DFT results

1. KPbMnBr₅ (C2/c): HSE sizes of the largest moments within atomic spheres (Mn) 4.43 μB
2. beta-RbSmMo₂O₈: r²SCAN hole mass (along c) 2.3 m_e, hole mass (along a) 3.7 m_e
3. BaCu₂RhF₈ (C2/m): r²SCAN volume 14.4 Å³/atom
4. Y₂Te₅ (Cmcm): r2SCAN+rVV10 absorption of a small sphere in water (400 to 700 nm) 20 μm²/μm³, absorption of a small sphere in water (700 to 1350 nm) 3.3 μm²/μm³
5. LaPdZn₂ (Cmcm): r²SCAN nearest neighbours (Pd–Zn) 2.67 Å, nearest neighbours (La–Pd) 2.81 Å
6. Pd₅B (P2₁/c): r²SCAN volume 13.8 Å³/atom
7. MnSbSe₂Br (Pnma): r2SCAN+rVV10 electron density of states mass 0.67 m_e, effective density of conduction states at 300 K 1.4e+19 per cm³, distance to the next conduction band of its spin 0.00 eV, hole mass 1.5 m_e, hole density of states mass 1.7 m_e, effective density of valence states at 300 K 5.5e+19 per cm³
8. YMg₂Pt₃ (P4/mmm): r²SCAN unscreened plasma energy of free electrons 6.13 eV, least unscreened plasma energy over polarisations 5.31 eV, lowest plasmon 13.75 eV, plasmonic quality −ε1/ε2 at 633 nm 0.75, sunlight absorbed by an opaque piece 31 %, daylight through a 10 nm film 31 %
9. In₂Ga₃Sn (C2/c): r²SCAN mean Bader basin volume (In) 24.0 Å³, mean Bader basin volume (Ga) 20.4 Å³, mean Bader basin volume (Sn) 26.9 Å³
10. K₆PtAs₂ (R3̄m): r2SCAN+rVV10 absorption of a small sphere in water (400 to 700 nm) 13 μm²/μm³, absorption of a small sphere in water (700 to 1350 nm) 3.3 μm²/μm³
11. Sc₆RhAl₅ (Cmmm): r²SCAN plasma frequency 2.19 eV, rms Fermi velocity 3.11 ×10⁵ m/s, resistivity times mean free path 33.6 ×10⁻¹⁶ Ω m², lowest plasma frequency 1.97 eV, highest plasma frequency 2.30 eV, resistivity times mean free path along best axis 29.7 ×10⁻¹⁶ Ω m²
12. Sc3Zr2Sb3 (P63/mcm): r²SCAN wavelength (dip in reflectance) 400 nm, reflectance (dip in reflectance) 36 %
13. CaCr₂Al₁₀ (P4/nmm): r²SCAN field gradient Vzz (Cr) -0.63 ×10²¹ V/m², field gradient's asymmetry (Cr) 0.53, quadrupole coupling size (Cr) 2.30 MHz, highest NQR line (Cr) 1.20 MHz
14. Na₄PdPtH₄ (P4/mmm): r²SCAN field gradient Vzz (Pd) -20.7 ×10²¹ V/m², field gradient's asymmetry (Pd) 0.00, quadrupole coupling size (Pd) 331 MHz, highest NQR line (Pd) 99.2 MHz
15. Zn₂CoBr₆ (Ibam): r2SCAN+U+rVV10 electron density of states mass 23 m_e, effective density of conduction states at 300 K 2.7e+21 per cm³, distance to the next conduction band of its spin 0.00 eV, hole mass 5.9 m_e, hole density of states mass 12 m_e, effective density of valence states at 300 K 1e+21 per cm³
16. Cr₂MnFeN (P4/mmm): r²SCAN field gradient Vzz (Cr) -4.77 ×10²¹ V/m², field gradient's asymmetry (Cr) 0.90, quadrupole coupling size (Cr) 17.3 MHz, highest NQR line (Cr) 9.74 MHz, field gradient Vzz (Mn) 1.05 ×10²¹ V/m², field gradient's asymmetry (Mn) 0.00